Computed values

Crystal, Space group, System, experimental value, Functional, Result
PbFCl-type FNdS, -, -, "refractive index = 2.04 (tetragonal, PbFCl type, least principal value, immersion)", M08-HX, strong optical absorption onset E_onset at 10 μm⁻¹ 4.010 eV; power reflection coefficient at 589 nm 16.97 %; index of refraction at 589 nm 2.401; k at 589 nm 0.000; index of refraction at 193 nm 2.225; k at 193 nm 0.721
tetragonal N₄NbTiV₂, P4/mmm, +2% (110) biaxial strain, -, PET-MAD-S 1.6 (machine-learned potential), ΔE vs. the undeformed cell 14.35 meV per atom; mean in-plane stress σ_∥ (positive = tensile) 11.56 GPa
monoclinic ordered Ga₀.₄Sc₀.₆N, C2/m, "ε_biax = +3% in the (010) plane, all other strains zero", -, DFT (r2SCAN), direction-averaged hole mass m_h (harmonic mean) 0.464 m_0; mean in-plane stress σ_∥ (positive = tensile) 12.96 GPa
trigonal CdO₃Zn₂, P3m1, +1.5% (101̄0) biaxial strain, -, MACE-MPA-0 (machine-learned potential), average volume per atom 14.0 Å³/atom
monoclinic AsIn₂N₈PZn₄, Pm, -, -, DFT (r2SCAN), electron effective mass 0.21 m_0
hexagonal Ni₇Re, P6̄m2, -, -, RPA@r²SCAN, enthalpy of formation 0.08 eV/atom
tetragonal CoGaGe, P4/nmm, -2.4% (001) biaxial strain, -, PBEsol+DMFT, long-time d-shell moment in the paramagnet (maximum over sites) 0.242 Bohr magnetons; largest instantaneous d-shell magnetic moment 1.364 Bohr magnetons; quasiparticle mass enhancement 1/Z 1.413
trigonal ordered Hf₀.₅Zr₁.₅PbAs, P3̄m1, "P3̄m1 ordering, 17% unlike pairs", -, hybrid DFT (HSE06), DOS near E_F (about ±0.4 eV) 0.599 states/eV per atom
rhombohedral Co₄Si₃Zn, R3, -2.4% (0001) biaxial strain, -, SevenNet-l3i5 (machine-learned potential), ΔE vs. the undeformed cell 14.01 meV per atom; mean in-plane stress σ_∥ (positive = tensile) -8.486 GPa
cubic CrFeSi₂, Fm3̄m, -, -, DFT (r2SCAN), average volume per atom 11.1 Å³/atom
cubic Ga₃Pu, Pm3̄m, -, -, DFT (LDA), net magnetic moment μ 0.00 μB/atom
Mg3Cd2HgSe6, P3m1, at 4 GPa, -, TASK, direction-averaged hole mass m_h (harmonic mean) 0.460 m_0
orthorhombic C₂HI₅, Pnma, under an applied pressure of 1.5 GPa, -, optB88-vdW, electron effective mass 0.55 m_0
InGaZnO4, R3m, -, InGaZnO4 (amorphous): electron mass = 0.34 m_e, r²SCAN+D4, electron effective mass 0.22 m_0
trigonal Ag₂AuBiSn, P3m1, -, -, r²SCAN+rVV10, average volume per atom 23.9 Å³/atom
triclinic ordered RuPSe₀.₅S₀.₅, P1̄, "P1̄ ordering, 36% unlike pairs", -, hybrid DFT (HSE06), a 5.777 Å; b 5.862 Å; c lattice constant 11.65 Å; mass per unit volume 6.780 g/cm3; average nearest-neighbor distance ⟨d_NN⟩ 2.295 Å